Simulation summary

| crystal | space group | case | functional | remark | result |
|---|---|---|---|---|---|
| gas-phase abstraction Co(tmeda)Cl2 + OH → Co(CH3N(CH3)CH2CHN(CH3)CH3)Cl2 + H2O | - | tmeda: tetramethylethylenediamine | ωB97X-D3(BJ) | spin-contaminated | activation entropy at 298 K and 1 bar (from separated reactants, triplet path) -135.2 J/(mol K); zero-point contribution to the activation enthalpy (from separated reactants, triplet path) -8.2 kJ/mol |
| SiC | #186 | In substituting for Si at an a-type threading edge dislocation (TED), 4H, Burgers vector b = 1/3⟨11-20⟩, dislocation line ∥ [0001], (1-100) glide plane, most stable core found, one defect every 10.1 Å along the dislocation | HSE06 on r2SCAN geometries | the same calculation in r2SCAN missed its lab check in Si; may not be converged with the cell's size; a better reconstructed core would probably bind less | binding energy to the dislocation (positive if they attract, charge -1) 3.10 eV; binding energy to the dislocation (positive if they attract, charge 0) 4.09 eV |
| clean Ag(111) | - | ordered monolayer of the amine C4H11N (R-NH2 → RNH2*, R = butyl), surface density 5.56 molecules per nm², 2 in each cell | optB88-vdW on rev-vdW-DF2 geometries | not checked against measurements; not every molecule is bonded to the surface | reaction energy per molecule (from the uncoated surface and the gas, negative if favourable) -0.99 eV |
| a Si dangling bond (backed by two Si and one O) near the interface of HfO2 on Si(001) | - | 0.4 Å into the Si from interface 1, the upper (001) face of Si against HfO2, total charge 0, reaction: Si• + NH3 → Si-NH2 + H | LC-ωPBE | one path at one site in one model; the bonds that change differ from those named; the released atom ends up bonded, not free; not checked against measurements | energy of the transition state relative to the neutral dangling bond alone and NH3 in the gas 0.99 eV |
| NbSi2 | #180 | Ga_{Si} center, rich limits from the elemental reference phases or the onset of spontaneous vacancy formation, neglecting secondary compound phases | r2SCAN | not checked against measurements | solution energy (Nb-rich, Ga from bulk Ga) -0.44 eV; solution energy (Si-rich, Ga from bulk Ga) 0.36 eV |
| Co | #225 | adsorbed O* on the (111) facet, hcp-hollow adsorption of O midway between close-packed steps (type B, triangular microfacet), 3-fold coordinated by terrace Co, O–O spacing 7.3 Å in the step direction, unreconstructed vicinal (332) with 11.3 Å terraces | PBEsol | - | height above the unrelaxed terrace 1.12 Å; shortest O-Co distance 1.82 Å |
| rhombohedral LaAlO3 | - | Ge_{La} center | DD-RSH-CAM | this method missed its lab check | highest stable charge 1 e; lowest stable charge -1 e |
| Ni2Al3 | #164 | boron trapped by the aluminum vacancy, lowest-energy Al site, B coordinated by 6 Ni and 6 Al, vacancy formation energy included, B from B2H6 releasing H2, Al referenced to the pure element | RPBE on rescaled r2SCAN geometries | not checked against measurements | solution energy (without zero-point energy) 2.16 eV; solution energy (with zero-point energy from r2SCAN) 1.78 eV |
| F-modified Al(100) (0.8 F nm⁻² added to the bare surface) | - | recoil ejection of AlF from the surface, kick along the outward normal to the group AlF as a whole with ligands that it shared with its neighbours, which has 8 Al-Al and 1 F-Al bonds to the surface and whose Al lies 1.16 Å below the highest atom, 1.27 nm² cell at 0 K | r2SCAN | this method missed its lab check on differences between elements' cohesive energies | frozen-atom removal energy (to take neutral AlF far away with every atom frozen) 2.81 eV |
| clean W(110) | - | C atom (bonded to H and 2 C, and to 2 W of the surface) of intact adsorbed benzaldehyde, at a coverage of 0.88/nm² | PBEsol ΔSCF on r2SCAN+rVV10 geometries | its lab check passed, but had no case like this | core-level C 1s binding energy (from the Fermi level, calibrated to one measured line) 284.75 eV |
| bare anatase TiO2(101) | - | ordered monolayer of the thiol C6H5F9S (R-SH → RS* + H*, R = 1H,1H,2H,2H-perfluorohexyl, H* on a surface anion), 3.45 molecules per nm², 2 per cell | BEEF-vdW on rev-vdW-DF2 geometries | not checked against measurements; protons moved, so the layer isn't quite the equation's product | reaction energy per molecule (from the uncoated surface and the gas, negative if favourable) -1.05 eV |
| β-Si3N4 (0001) facet functionalized with OH at 6.0/nm² and NH at 6.0/nm² | - | Cl atom (bonded to B; accepting 2 H bonds from O) of intact adsorbed BCl3, at a coverage of 0.67/nm² | r2SCAN ΔSCF on r2SCAN+rVV10 geometries | not checked against measurements; the surface is metastable, as it has a lower form; a bond of the surface opens | core-level Cl 2p3/2 binding-energy shift (relative to Cl bonded to B in gaseous BCl3) -2.60 eV; initial-state part of the Cl 2p3/2 shift (relative to Cl bonded to B in gaseous BCl3) -1.13 eV; final-state (screening) part of the Cl 2p3/2 shift (relative to Cl bonded to B in gaseous BCl3) -1.47 eV |
| α-quartz SiO2 | P3221 | Ga on Si's site next to interstitial Cu, in its lowest form at each charge | HSE06 | the supercell may bias an open shell's anisotropy; not checked against measurements | change in formation energy at a hydrostatic volume change of -1.5% (charge +1, Fermi level at the valence band top) 44 meV; change in formation energy at a hydrostatic volume change of +1.5% (charge +1, Fermi level at the valence band top) -34 meV; change in formation energy at -2% biaxial strain in the (001) plane (charge +1, Fermi level at the valence band top) 178 meV; change in formation energy at +2% biaxial strain in the (001) plane (charge +1, Fermi level at the valence band top) -130 meV; change in formation energy at -1% strain under uniaxial stress along [100] in the most favourable orientation (charge +1, Fermi level at the valence band top) 16 meV; change in formation energy at +1% strain under uniaxial stress along [100] in the most favourable orientation (charge +1, Fermi level at the valence band top) -69 meV |
| first intermediate in the aqueous cleavage of the Zr-O bond of Zr(OSiH3)2(OH)-OSiH3 (a cluster model of a silicate of Zr) by H3PO4 | - | 3 further explicit waters, etchant at 1 mol/L, a path on which the metal first binds the new group; at this point: with the bond whole and a new group other than water on the metal | B3LYP-D4/C-PCM | - | Zr-O distance (bond to the leaving group) 2.062 Å |
| the gas-phase dissociative ionization e⁻ + Mn(EtCp)(OH) → Mn(OH)⁺ + EtCp + 2 e⁻ | - | - | B2GP-PLYP-D3(BJ)//ωB97X-D3(BJ) | not checked against measurements | thermochemical threshold energy at 0 K 10.69 eV |
| Cl/Si(111) (1 ML, one Cl on each top Si) | - | surface Si atom (bonded to 3 Si, and to F of the adsorbate; 1.3 Å below the adsorbate-free surface's top heavy atom) beside reacted F2 (split into 2 × F (on Si)), at a coverage of 0.87/nm² | PBEsol ΔSCF on r2SCAN+rVV10 geometries | other products may be lower | core-level Si 2p3/2 binding energy (from the vacuum level of the adsorbate-free surface, calibrated to one measured line) 105.81 eV; core-level Si 2p3/2 binding-energy shift (relative to the substrate's own line) 0.68 eV |
| N_O defect near the interface between amorphous HfO2 and the amorphous InGaZn4O7 beneath it | - | d_int = 0.5 Å (in a-InGaZn4O7, from interface #1) | r2SCAN | one site in one model; shallow levels aren't counted; the defect moves or rebonds away from this site; a more oxidized form may be more stable; its depth differs with its charge | stable charge with the Fermi level at the VBM of amorphous InGaZn4O7 5 e |
| amorphous Ga-Zn oxide (Ga:Zn = 2:1) | - | Ga atom (with a share of the trapped electrons; neighbours O at 1.90, 1.90 and 1.92 Å; nearest metal Ga at 2.46 Å; 3.9 Å from the defect) at an O vacancy holding one H (charge -1; as H on metal; the missing O was bonded to 2 Ga and 1 Zn; nearest metals Ga at 1.6 Å, Zn at 1.8 Å, Ga at 3.1 Å, Zn at 3.4 Å and Ga at 3.5 Å) | r2SCAN | a learned potential made the glass; metals trap two of the electrons | gain of s electrons in the atom's sphere (relative to the same atom without the defect) 0.08 |
| amorphous In-Ga-Zn oxide (In:Ga:Zn = 1:3:6) | - | Zn atom (neighbours O at 1.98, 1.99, 2.07 and 2.30 Å; H at 1.65 Å; nearest metal Zn at 2.61 Å; 1.65 Å from the defect) at interstitial H (charge -1; as H on metal; nearest metals Zn at 1.7 Å, Zn at 1.7 Å, Ga at 2.9 Å, Zn at 3.1 Å and Ga at 3.4 Å) | HSE06 on r2SCAN geometries | such values missed their lab check; a learned potential made the glass; usually not the lowest form at this charge | quadrupole coupling C_Q of ⁶⁷Zn -18.0 MHz; field-gradient asymmetry η 0.71 |
| Al2O3 on In0.5Ga0.5As(001) (As-term.) | - | As dangling bond (backed by one As, one Ga and one In) with added F (charge -1; spin moment 1 μB; 0.2 Å into the In0.5Ga0.5As from the interface; nearest its centre are F at 1.4 Å, As at 1.4 Å and Al at 2.8 Å) in a stack | PBEsol on HSE06 geometries | atoms' shifts narrowly missed their lab check; one small model of the interface; the alloy is an ordered stand-in; the passivant doesn't stay bonded at the defect; the defect has rebonded away from its first site | initial-state O 1s binding-energy shift caused by the defect (one atom 3.4 Å from the defect's centre) -0.31 eV; initial-state Al 2p binding-energy shift caused by the defect (one atom 3.4 Å from the defect's centre, the lower in value of 2 sorts there) -0.59 eV; initial-state Al 2p binding-energy shift caused by the defect (one atom 3.4 Å from the defect's centre, the higher in value of 2 sorts there) -0.24 eV; initial-state Ga 2p binding-energy shift caused by the defect (one atom 3.5 Å from the defect's centre) -0.16 eV; initial-state As 3d binding-energy shift caused by the defect (one atom 3.6 Å from the defect's centre) -0.18 eV; initial-state O 1s binding-energy shift caused by the defect (mean over 2 atoms 3.9 Å from the defect's centre) -0.69 eV |
| single Nb atom adsorbed on Au(111) | - | - | r2SCAN+rVV10 | - | energy in the hcp hollow less that in the fcc hollow -0.020 eV |
| freestanding (-111)-oriented monoclinic ZrO2 (P21/c) thin film with a thickness of 6 cation layers | - | clean surfaces, 1 Ca substituting for Zr and 1 O vacancy per 44 Å² cell, dopants in the central layers | r2SCAN+rVV10 | not checked against measurements | mean change on doping in the bond vectors of cation layer 1 (counted from the surface, mean of both faces) 0.07 Å; mean change on doping in the bond vectors of cation layer 2 (counted from the surface, mean of both faces) 0.10 Å; mean change on doping in the bond vectors of cation layer 3 (counted from the surface, mean of both faces) 0.28 Å |
| outward hopping of F atoms at the CoAl(110) surface with Al/Co termination | - | F coverage 4.4 atoms/nm² (3 per cell), most weakly bound atom moving from its most stable subsurface site (depth ≤ 2.15 Å) to its most stable surface site, the rest staying adsorbed | BEEF-vdW on rescaled rev-vdW-DF2 geometries | not checked against measurements | overall barrier (without zero-point energy) 0.03 eV |
| interstitial O near the interface of orthorhombic Hf0.5Zr0.5O2(100) on amorphous SiO2 | - | 4.8 Å into the amorphous SiO2 from interface 1, bonded to 2 Si at charge 0, bonded to 2 Si at charge -2, Fermi level at the VBM of orthorhombic Hf0.5Zr0.5O2, against O2 molecules | r2SCAN | one site in one model; the defect moves or rebonds away from this site; not checked against measurements | formation energy (charge 0) 1.78 eV |